Hf2ZrN4 [Cmcm], temperature: 300, mass of: N, mass: 100.0 / Boltzmann equation in r2SCAN, with N's mass set to 100 / κl,avg (300 K, BTE, r2SCAN, mass of one element modified): 6.61 W m⁻¹ K⁻¹ / lattice thermal conductivity along the most conductive direction at 300 K (BTE, r2SCAN, atomic mass of one element changed): 9.66 W m⁻¹ K⁻¹ / κ_lat along the lowest-conductivity axis (T = 300 K, BTE, r²SCAN, mass of one atomic species changed): 4.11 W m⁻¹ K⁻¹ / ratio of maximum to minimum directional lattice thermal conductivity at 300 K from the Boltzmann transport equation with r2SCAN and an altered atomic mass for one element: 2.35 / κ_lat (avg., isotopically pure, 300 K, r2SCAN-BTE, mass of one element modified): 6.64 W m⁻¹ K⁻¹ / mean relative phonon linewidth at 300 K (BTE, r2SCAN, one element's mass changed): 1.48 %